DFT results

Q: What does r²SCAN give for Ga2GeNb5 (I4/mcm)?
A: The gallium electric field gradient (V_zz) is -4.23 ×10²¹ V/m², the Ga quadrupolar asymmetry parameter η_Q is 0.89, the magnitude of e²qQ/h at the Ga site is 17.5 MHz, the highest-frequency Ga NQR line is 9.82 MHz, the germanium electric field gradient (V_zz) is 2.84 ×10²¹ V/m² and the Ge quadrupolar asymmetry parameter η_Q is 0.00.

Task: estimate the r²SCAN result for CoPt2 (Immm).
Answer: cobalt electric field gradient (V_zz) -3.75 ×10²¹ V/m², Co quadrupolar asymmetry parameter η_Q 0.80, magnitude of e²qQ/h at the Co site 38.1 MHz and highest-frequency Co NQR line 7.60 MHz

Q: What does r²SCAN give for Na2CdRhF8 (Cmmm)?
A: The sodium electric field gradient (V_zz) is 0.50 ×10²¹ V/m², the Na quadrupolar asymmetry parameter η_Q is 0.90, the magnitude of e²qQ/h at the Na site is 1.27 MHz, the highest-frequency Na NQR line is 0.714 MHz, the cadmium electric field gradient (V_zz) is -21.6 ×10²¹ V/m² and the Cd quadrupolar asymmetry parameter η_Q is 0.62.

Q: What does r²SCAN give for Ca2RhCu2 (Immm)?
A: The calcium electric field gradient (V_zz) is -2.17 ×10²¹ V/m², the Ca quadrupolar asymmetry parameter η_Q is 0.19, the magnitude of e²qQ/h at the Ca site is 2.14 MHz, the highest-frequency Ca NQR line is 0.458 MHz, the rhodium electric field gradient (V_zz) is -5.35 ×10²¹ V/m² and the Rh quadrupolar asymmetry parameter η_Q is 0.21.

Task: estimate the r²SCAN result for F10MgZr2 (C2/c).
Answer: magnesium electric field gradient (V_zz) -1.63 ×10²¹ V/m², Mg quadrupolar asymmetry parameter η_Q 0.28, magnitude of e²qQ/h at the Mg site 7.84 MHz, highest-frequency Mg NQR line 2.32 MHz, zirconium electric field gradient (V_zz) -5.41 ×10²¹ V/m² and Zr quadrupolar asymmetry parameter η_Q 0.80

Q: What does r²SCAN give for YMgPd4 (F-43m)?
A: The yttrium electric field gradient (V_zz) is 0.00 ×10²¹ V/m², the magnesium electric field gradient (V_zz) is 0.00 ×10²¹ V/m², the palladium electric field gradient (V_zz) is -8.16 ×10²¹ V/m², the Pd quadrupolar asymmetry parameter η_Q is 0.00, the magnitude of e²qQ/h at the Pd site is 130 MHz and the highest-frequency Pd NQR line is 39.0 MHz.

Task: estimate the r²SCAN+rVV10 result for AgBa2P2 (C2/m).
Answer: silver electric field gradient (V_zz) 21.2 ×10²¹ V/m² and Ag quadrupolar asymmetry parameter η_Q 0.22

Task: estimate the r²SCAN result for As2MgO8Sn (C2/m).
Answer: arsenic electric field gradient (V_zz) -8.87 ×10²¹ V/m², As quadrupolar asymmetry parameter η_Q 0.04, magnitude of e²qQ/h at the As site 66.7 MHz and highest-frequency As NQR line 33.4 MHz

Task: estimate the r²SCAN result for Ca2Pd6Sb3 (P-62m).
Answer: calcium electric field gradient (V_zz) 0.98 ×10²¹ V/m², Ca quadrupolar asymmetry parameter η_Q 0.00, magnitude of e²qQ/h at the Ca site 0.966 MHz, highest-frequency Ca NQR line 0.207 MHz, antimony electric field gradient (V_zz) 2.62 ×10²¹ V/m² and Sb quadrupolar asymmetry parameter η_Q 0.32

Task: estimate the r²SCAN result for GaInPdZn (Cm).
Answer: palladium electric field gradient (V_zz) -3.97 ×10²¹ V/m², Pd quadrupolar asymmetry parameter η_Q 0.71, magnitude of e²qQ/h at the Pd site 63.3 MHz, highest-frequency Pd NQR line 17.6 MHz, zinc electric field gradient (V_zz) -4.60 ×10²¹ V/m² and Zn quadrupolar asymmetry parameter η_Q 0.32

Task: estimate the r²SCAN result for AsNiY2 (Amm2).
Answer: nickel electric field gradient (V_zz) 1.87 ×10²¹ V/m², Ni quadrupolar asymmetry parameter η_Q 0.80, magnitude of e²qQ/h at the Ni site 7.34 MHz, highest-frequency Ni NQR line 4.04 MHz, arsenic electric field gradient (V_zz) -5.45 ×10²¹ V/m² and As quadrupolar asymmetry parameter η_Q 0.02

Q: What does r²SCAN give for Sr2MnPaS6 (P21/c)?
A: The strontium electric field gradient (V_zz) is -2.53 ×10²¹ V/m², the Sr quadrupolar asymmetry parameter η_Q is 0.34, the magnitude of e²qQ/h at the Sr site is 18.6 MHz, the highest-frequency Sr NQR line is 3.07 MHz, the manganese electric field gradient (V_zz) is -2.49 ×10²¹ V/m² and the Mn quadrupolar asymmetry parameter η_Q is 0.33.